Calculated properties

r2SCAN+rVV10 gives the reaction Hf(OtBu)4 → C16H35HfO4* + H* (by C-H scission; Hf(OtBu)4 = tetrakis(tert-butoxo)hafnium) at a full inhibitor layer of 3-hexyne (bound by hexyne → C6H9* + ½ H2; 3.2 per nm²), less one molecule per cell, on clean Ru(0001) (1.57 nm² cell) (remark: not checked against measurements) a transition-state level, with the zero of energy at the separated reactants of 0.61 eV, a barrier height measured from the adsorbed state of 1.50 eV, a change in transition-state energy on inhibition, inhibited minus uninhibited, most favourable site on each surface of 2.92 eV and a reaction energy with the products still adsorbed, referenced to the separated reactants of -0.27 eV.

LAK on r2SCAN geometries gives a Ga atom (bonded to 4 O; 2.16 Å from the defect) at an O vacancy (charge +2; the missing O was bonded to 1 In and 2 Ga; nearest metals Ga at 2.2 Å, In at 2.6 Å, Ga at 3.0 Å, Zn at 3.4 Å and In at 3.5 Å) in amorphous oxide with a metal composition of In:Ga:Zn = 1:3:2 (remark: such values missed their lab check; a learned potential made the glass; includes a lasting rearrangement of the glass) a nuclear quadrupole coupling constant C_Q of ⁷¹Ga of 13.6 MHz.

ωB97X-D3(BJ) gives gaseous AlCl3(AsH3)⁺ (doublet, in loosely held pieces, cation of: (arsine)trichloroaluminium) (remark: DFT may falsely share the charge between the ion's pieces) a zero-point vibrational energy of 0.794 eV, a lowest harmonic vibrational wavenumber of 32 cm^-1 and a highest vibrational frequency in the harmonic approximation of 2405 cm^-1.

hybrid DFT (HSE06) gives rhenium atom replacing sulfur in a free-standing 2H-MoS₂ monolayer (remark: such values missed their lab check) an acceptor level (0/−) above E_v of 2.45 eV, an acceptor level (0/−) below E_c of -0.22 eV and an ε(0/-1) − E_vac of -3.93 eV.

PBEsol ΔSCF on r2SCAN geometries gives a hydrogen interstitial defect in c-boron nitride (charge +1, atom: N with 1 H at 1.01 Å and 3 B at 1.56 Å, 1.0 Å from the defect) (remark: such values missed their lab check) a N 1s XPS chemical shift relative to the defect-free host of 1.38 eV.

harmonic transition-state theory on optB88-vdW//rev-vdW-DF2 gives the dissociation of adsorbed CHNH₂ into adsorbed NH₂ and CH on the Si-terminated NbSi₂(101̄2) surface (remark: the same calculation in rev-vdW-DF2 missed its lab check on barriers; the surface itself rearranges) a log10 k_fwd (s⁻¹) at 200 °C of 3.6, a log10 k_fwd (s⁻¹) at 300 °C of 5.3 and a log10 k_fwd (s⁻¹) at 400 °C of 6.5.

BEEF-vdW on rev-vdW-DF2 geometries predicts that an ordered monolayer of the phosphonic acid C10H6F17O3P (R-PO(OH)2 → RPO3H* + H*, R = 1H,1H,2H,2H-perfluorodecyl, H* on a surface anion) on bare (0001) surface of α-Al₂O₃ (2.56 molecules per nm², 1 per cell) (remark: not checked against measurements; protons moved, so the layer isn't quite the equation's product; includes a rearrangement of the surface) has a per-molecule reaction energy ΔE_r (from the uncoated surface and gaseous reactant, ΔE_r < 0 favorable) of -4.65 eV.

DFT (r2SCAN) predicts that copper in place of an zirconium atom in amorphous Ru₅₀Zr₅₀ (mean over sites) (remark: a learned potential made the glass) has a net atomic charge of Cu from Bader analysis of -0.28 e, a volume assigned to copper by Bader partitioning of the charge density of 14.9 Å³, a magnetic moment of Cu of 0.0 μ_B and a nearest-neighbor distance of Cu of 2.70 Å.

LC-ωPBE-D3(BJ)/SMD//B3LYP-D4 with no outer waters and a literature proton hydration energy predicts that the electrochemical reduction of [Pt(OH)₃(H₂O)₃]⁺(aq) by 2 e⁻ to give [Pt(OH)₃(H₂O)]⁻(aq) with loss of 2 H₂O (remark: the same calculation in ωB97M-V/SMD missed its lab check; the method's mean absolute error on like measurements is 0.44 V) has a standard reduction potential E° versus the standard hydrogen electrode of 0.64 V.

HSE06-D3(BJ)//r2SCAN+rVV10 with a ωB97M-V cluster correction predicts that the etch step (*Si)SiF3 + *Ge-F → *Si + *Ge + SiF4(g) (SiF4 leaving, with a neighbour's F; once the site has reacted with 2 F2; Ge in place of one of the site's Si neighbours) on Si(100)-(2×1) surface with every surface dimer terminated by one F per atom (1.18 nm² cell) (remark: r2SCAN+rVV10 missed its lab check on desorption) has a ΔE_rxn including desorption of the products of 0.23 eV and a reaction energy of the product desorption step of 0.37 eV.

DD-PBE0 gives the N_O defect in a-Ga-Zn-O (Ga/Zn = 1/1) (at an O site originally bonded to Ga at 1.79 Å, Zn at 1.90 Å, Zn at 1.95 Å) (remark: a learned potential made the glass; not checked against measurements, and a related check on crystals missed; a single hole may be bound too weakly; one site in one model; includes a lasting rearrangement of the glass) a donor level (+/0) below E_c of 1.95 eV and a donor level (+/0) above E_v of 2.16 eV.

r2SCAN+rVV10 on rescaled rev-vdW-DF2 geometries gives one Hf atom filling a single Ir vacancy 0.8 Å beneath the Si-terminated (011) facet of IrSi (axes b < a < c) (remark: the same calculation in rev-vdW-DF2 missed its lab check on pure metals) a ΔE_sub (Hf from Hf(s), Ir to Ir(s)) of 0.24 eV.

PBEsol on r2SCAN geometries gives aluminum interstitial in amorphous Ru₈₀P₂₀ (relaxed from the largest voids, mean over sites) (remark: not checked against measurements; a learned potential made the glass; other atoms move most in some hops) a solution energy at the transition state of the lowest-barrier hop (bulk Al reference) of 0.71 eV.

transition-state theory on rev-vdW-DF2//r2SCAN+rVV10 predicts that Mo(CO)6 adsorbed on a full inhibitor layer of N,N-dimethylaniline (bound by PhNMe2 → C8H10N* + ½ H2; 2.0 per nm²) on clean W(110) (1.48 nm² cell, gas at 10 Pa) (remark: not checked against measurements; with estimated vibrations) has a lg θ_eq for molecular adsorption at 250 °C, with no reactions considered of -11.7.

HSE06 on r2SCAN geometries predicts that an O atom (bonded to 1 In and 3 Zn; 3.53 Å from the defect) at interstitial H (charge +1; as a hydroxyl; nearest metals Zn at 2.5 Å, Zn at 2.5 Å, In at 2.7 Å, In at 2.9 Å and Zn at 3.1 Å) in amorphous InZnO_x (In/Zn = 1/2) (remark: such values missed their lab check; a learned potential made the glass; includes a lasting rearrangement of the glass) has a nuclear quadrupole coupling constant C_Q of ¹⁷O of -3.54 MHz.

r2SCAN+rVV10 gives tetragonal ZrO₂ in P42/nmc with Y at 12.5% and Ge at 6.25% of the cation sites and O vacancies at 3.12% of the O sites for charge neutrality (stress-free, one quasi-random Zr26Y4Ge2O62 cell) a mean Bader charge on Y atoms of 2.25 e, a mean Bader charge on Zr atoms of 2.69 e, a mean Bader charge on Ge atoms of 2.50 e and a mean Bader charge on O atoms of -1.36 e.

r2SCAN+rVV10 predicts that polar orthorhombic (Pca21) ZrO2 with Gd on 6.25% of the cation sites and compensating vacancies on 1.56% of the O sites ((001) film at +2% biaxial strain, one quasi-random Zr30Gd2O63 cell) has a mean Bader charge on Gd atoms of 2.22 e, a mean Bader charge on Zr atoms of 2.69 e and a mean Bader charge on O atoms of -1.35 e.

RPBE predicts that Cu self-diffusion along the Σ19 (331)[1-10] symmetric tilt grain boundary in fcc Cu (remark: the same calculation in r2SCAN missed its lab check) has an activation enthalpy of diffusion in the [11̄0] direction, including any defect formation enthalpy of 0.94 eV, an activation enthalpy of diffusion in the [116̄] direction, including any defect formation enthalpy of 0.99 eV and a minimum activation energy over directions, referenced to bulk diffusion of -0.75 eV.

DFT (r2SCAN) predicts that a Zn atom (bonded to 4 O; 2.41 Å from the defect) at interstitial H (charge +1; as a hydroxyl; nearest metals Zn at 2.2 Å, Zn at 2.4 Å, Zn at 2.4 Å, Ga at 2.6 Å and Zn at 2.8 Å) in amorphous oxide with a metal composition of In:Ga:Zn = 1:3:6 (remark: not checked against measurements; a learned potential made the glass; includes a lasting rearrangement of the glass; without the cell's charged background, about 0.2 eV higher per unit of positive charge; with the core hole its sign may differ) has a ΔE_B(Zn 1s, initial state) with respect to the pristine-film Zn average of -0.47 eV and a Zn 1s BE shift (initial state only, same atom, defective minus pristine) of 0.39 eV.

ωB97M-V//ωB97X-D3(BJ) predicts that the gas-phase dissociation ZrEtCl3⁺ → ZrEtCl2 + Cl⁺ (remark: not checked against measurements) has a dissociation energy D_0 of 9.08 eV.

r2SCAN+rVV10 predicts that perovskite SrTiO3 with 2 Hf for Ti in 8 formula units (one quasi-random cell, stress-free, space group Cc) (remark: not checked against measurements; functionals give different space groups) has a maximum O displacement from the ideal position of 0.45 Å.

RPBE//rev-vdW-DF2 gives Al(CH₃)₃F/Al₃Ta(110) (Al-terminated) (remark: the same calculation in rev-vdW-DF2 missed its lab check) an E_f (vs. Al(s), CH₄(g), HF(g), H₂(g)) of 0.21 eV.

DFT (r2SCAN) predicts that an In atom (bonded to 4 O; 3.88 Å from the defect) at an O vacancy holding one H (charge +1; as H on metal; the missing O was bonded to 1 In, 1 Ga and 1 Zn; nearest metals Ga at 1.8 Å, Zn at 2.0 Å, In at 2.5 Å, Zn at 3.3 Å and In at 3.8 Å) in amorphous oxide with a metal composition of In:Ga:Zn = 5:1:6 (remark: not checked against measurements; a learned potential made the glass; without the cell's charged background, about 0.2 eV higher per unit of positive charge; with the core hole its sign may differ) has a ΔE_B(In 1s, initial state) with respect to the pristine-film In average of -0.11 eV and an In 1s BE shift (initial state only, same atom, defective minus pristine) of -0.14 eV.

rev-vdW-DF2 gives MoHCp2 adsorbed on Si-terminated Mo3Si(110) a net Bader charge of the adsorbate of 0.20 e, an adsorption-induced work function shift Δφ for a surface area of 2.03 nm² per adsorbate of -1.13 eV and a highest-frequency harmonic mode of the adsorbate of 3161 cm^-1.